crystal & space group & case & functional & remark & γ_surf [J m⁻²] \\
\hline
Ti5Te4 & #87 & (101) face, 3.4 Å thick & LDA & doubtful: it includes the strain energy of another functional's geometry & 1.27 \\
Ta4Mo3 & #12 & (100) face, 10.1 Å thick & MACE-MPA-0 (machine-learned potential) & - & 2.91 \\
V2ZnN & #166 & (11-20) face, 4.3 Å thick & PET-OMat-S (machine-learned potential) & - & 2.06 \\
Hf5Te4 & I4/m & (101) surface, 7.0 Å film & r2SCAN+D3(BJ) & - & 1.36 \\
Ca2LaSbO6 & #14 & (001) face, 12.3 Å thick & r2SCAN+D4 & doubtful: the cells may differ in a second way, such as a distortion that only some of them made, so their differences needn't come from the stated change & 1.57 \\
BaRh2Zn2 & #139 & (100) face, 9.0 Å thick & PET-OMat-S (machine-learned potential) & - & 0.90 \\
TaNbSn & #107 & (100) face, 5.3 Å thick & r²SCAN & - & 2.27 \\
BeZn3S4 & #121 & (100) face, 13.1 Å thick & vdW-DF2 & doubtful: it includes the strain energy of another functional's geometry & 1.25 \\
LiTaRuSi & #216 & (110) face, 19.1 Å thick & SevenNet-0 (machine-learned potential) & - & 0.99 \\
PdZn5 & #65 & (010) face, 5.8 Å thick & PBEsol & - & 1.29 \\
Ga3Al2P3Sb2 & Imm2 & (100) surface, 6.1 Å film & SevenNet-0 (machine-learned potential) & - & 0.55 \\
NiCuTe & P4/nmm & (001) surface, 17.3 Å film & PBEsol & - & 0.54 \\
diiron carbide & #57 & (010) face, 9.7 Å thick & GAM & doubtful: it includes the strain energy of another functional's geometry & 2.68 \\
Fe2Pd3Au & #123 & (110) face, 7.7 Å thick & EAM (force field) & - & 1.56 \\
ZrNiCuAl & #216 & (110) face, 4.3 Å thick & r²SCAN & - & 1.81 \\
NbCr2 & P63/mmc & (10-10) surface, 4.2 Å film & SevenNet-0 (machine-learned potential) & - & 2.89 \\